DFT results

compound	symmetry	case	theory	remark	result
Ti-doped polar orthorhombic Hf0.25Zr0.75O2 (Pca2₁) with Ti on 3.12% of cation sites	-	cell and ions relaxed to zero stress, single Zr24Hf7TiO64 SQS cell	DFT (LDA)	not checked against measurements	tr(ε_∞)/3 5.50
the reaction Ir(CH2CHCH2)* + O* → Ir(CH2CHCH)* + OH* on Ir(100)	-	-	optB88-vdW//rev-vdW-DF2	this method puts whole depositions too far uphill	Δ_rE for separately adsorbed species -0.24 eV
W at the Ir(111)/N-terminated wurtzite AlN(000-1) coincidence interface	-	one solute per 0.77 nm² of interface, lattice-matched at 4:3 surface cells with a 30° twist, mismatch strain of 1% and 1% taken up by AlN	DFT-r2SCAN	not checked against measurements; an idealized interface, with no sites tried inside the AlN	segregation energy at the most stable site, relative to a substitutional site in bulk Ir (negative = favorable segregation) -0.13 eV
Ni	No. 225	fully relaxed (111)[1-10] shear deformation	DFT-PBEsol	not checked against measurements	γ_eng at τ_peak 14 %
grain boundary diffusion of Ge along the Σ5 (310)[001] symmetric tilt grain boundary in fcc Rh	-	-	RPBE	the same calculation in r2SCAN missed its lab check; may depend on the cell's width	migration energy of the Ge interstitial or interstitialcy along [001] 1.31 eV; migration energy of the Ge interstitial or interstitialcy along [1-30] 1.20 eV
amorphous In-Ga-Zn oxide (In:Ga:Zn = 1:3:2)	-	O atom (bonded to 1 In, 2 Ga and 1 Zn at 1.98 to 2.14 Å), defect-free, quenched sample 6	HSE06 on r2SCAN geometries	such values missed their lab check; a learned potential made the glass	C_Q(¹⁷O) -1.26 MHz
α-quartz GeO2	P3121	B on Ge's site, net spin 2 μB at charge +1 and 1 μB at charge 0, in a metastable form at charge +1	DFT-HSE06	the same atoms are lower as another defect; from an extrapolated curve; such barriers missed their lab check, and real ones can be far lower	classical electron trapping barrier from configuration-coordinate potential energy curves, defect charge +1 before capture 2.07 eV; classical hole capture barrier at charge 0 from the configuration coordinate diagram 0.14 eV; activation barrier for capture of a hole at charge 0, Marcus model 0.17 eV
bixbyite Dy2O3	-	Ru substituting for Dy, Wyckoff site 8a, coordination number 6 with O ligands, mean distance 2.28 Å, optimal growth conditions for this dopant, elemental-referenced chemical potentials 0 eV (Ru) and -6.49 eV (Dy)	r2SCAN with HSE06 band edges	the guest's 4f shell is frozen; not checked against measurements	defect formation energy with E_F halfway between the VBM and CBM 1.42 eV